Calculated properties

compound, space group, system, theory, remark, result
Ta, Im-3m, "in tension along [211], other stresses relaxed", r2SCAN meta-GGA, -, lateral strain ε_lat parallel to [01-1] at 12.5% axial extension -5.8 %; lateral strain ε_lat parallel to [01-1] at 15% axial extension -7.0 %; lateral strain ε_lat parallel to [01-1] at 16.2% axial extension -8.6 %
a-InZnO (In:Zn = 1:3), -, "In atom (bonded to 5 O; 3.67 Å from the defect) at an O vacancy (charge +2; the missing O was bonded to 1 In and 3 Zn; nearest metals Zn at 2.0 Å, Zn at 2.3 Å, In at 2.6 Å, Zn at 2.7 Å and Zn at 3.3 Å)", HSE06 on r2SCAN geometries, "such values missed their lab check, which had only other elements; a learned potential made the glass", indium-115 quadrupolar coupling C_Q 228 MHz
SiCl2 adsorbed on Ru/Si-terminated CsCl-type RuSi(110), -, -, rev-vdW-DF2, -, "shortest interfacial Si–Ru bond, adsorbate Si to surface Ru 2.42 angstrom; nearest-neighbor distance from adsorbate Si to surface Si 2.91 angstrom; adsorbate Cl–Si bond length 2.09 angstrom"
"hydroxylated α-cristobalite SiO2(101) (single silanols, 4.9 OH/nm²)", -, "Y atom (in Cl3H2HfO2Y; bonded to 2 O, and to 4 O of the surface) of the adsorbed product of the step Y-O-H* + HfCl4 → Y-O-HfCl3* + HCl (earlier: YCp3 binds at O-H and loses Cp as CpH, then H2O replaces the grafted group's Cp with OH, releasing CpH (twice)), coverage 0.61 per nm²", PBEsol ΔSCF on r2SCAN+rVV10 geometries, "not checked against measurements; one OH had gained or lost an atom beforehand, which the equation doesn't show; the product may have lower forms; less sure for a transition metal in a compound", core-level Y 3d5/2 binding-energy shift (relative to Y bonded to 15 C in gaseous YCp3) 0.76 eV
"amorphous mixed oxide of indium, gallium and zinc in the atomic proportions 1:3:6", -, "O atom (neighbours Ga at 1.88 Å (which has 4 O), Zn at 2.00 Å (3 O), Zn at 2.05 Å (4 O), Zn at 2.38 Å (5 O); 2.46 Å from the defect) at an O vacancy (charge +1; the missing O was bonded to 1 Ga and 3 Zn; nearest metals Zn at 1.7 Å, Zn at 1.9 Å, Zn at 2.2 Å, Zn at 2.9 Å and Ga at 2.9 Å)", r2SCAN meta-GGA, a learned potential made the glass; this form is never the stable one in HSE06, Ns↑ − Ns↓ in the atom's PAW sphere 0.004 electrons; p contribution to the atom's net spin in its projector augmented-wave (PAW) sphere 0.029 electrons
Mg substituting for Ni at the (110) twin boundary in MnP-type NiSi, -, one solute atom per 0.68 nm², r2SCAN meta-GGA, not checked against measurements; the fracture surfaces are metastable, "effect of solute on work of separation, per solute atom, Rice-Wang (positive = cohesion-enhancing, negative = embrittling), ground-state solute site on either fracture surface -2.34 eV; change in ideal work of separation per area, solute in its most stable free-surface site on either side -0.55 J/m2; ΔE_seg,surf vs substitutional site in bulk NiSi, most stable site on either fracture surface, negative if bound -3.20 eV"
"O/TiN(111) (Ti-terminated, clean), single adatom", -, -, rev-vdW-DF2, not checked against measurements; the program warned about an electronic state, energy change on adsorbing an isolated atom on the surface (negative if bound) -8.754 eV
amorphous-phase Ga2O3, -, "O atom (bonded to 3 Ga at 1.83 to 1.99 Å) (the lower in coupling of 2 such), defect-free, quenched sample 4", LAK on r2SCAN geometries, such values missed their lab check; a learned potential made the glass, ¹⁷O quadrupolar coupling constant C_Q 4.50 MHz